1. NaCdSb (space group P63/mmc): HSE06 hybrid DFT formation energy -0.35 eV atom⁻¹
2. TiPtAl5 (space group P4/mmm): SevenNet-0 (machine-learned potential) formation energy -0.61 eV atom⁻¹
3. Ga₂GeTe₄ (space group No. 12): r2SCAN meta-GGA formation energy -0.17 eV atom⁻¹
4. MgAl₂SeS₃ (space group No. 8): r2SCAN meta-GGA formation energy -1.33 eV atom⁻¹
5. magnesium silver tin sulfide MgAg₂SnS₄ (space group No. 111): HSE06 hybrid DFT formation energy -0.64 eV atom⁻¹
6. Mg₂Cd₃S₄Te (space group No. 160): DFT (PBEsol) formation energy -0.81 eV atom⁻¹
7. beryllium silicon nitride (space group No. 122): r2SCAN meta-GGA formation energy -1.37 eV atom⁻¹
8. TiNbMoZn intermetallic (space group No. 99): DFT-LDA formation energy -0.17 eV atom⁻¹